{"formula": "Ti3N2F2(0001)", "sg": "R-3m, #166", "xc": "r2SCAN", "WF [eV]": 4.13}
{"formula": "IrB2(1 1 -1)", "sg": "C2/m, #12", "xc": "r2SCAN", "WF [eV]": 4.96}
{"formula": "LaGa5Pb(0 0 1)", "sg": "P4/nmm, #129", "xc": "PBEsol", "WF [eV]": 3.73}
{"formula": "Mg3Ge2Se2(01-15)", "sg": "R-3m, #166", "xc": "r2SCAN+rVV10", "WF [eV]": 3.20}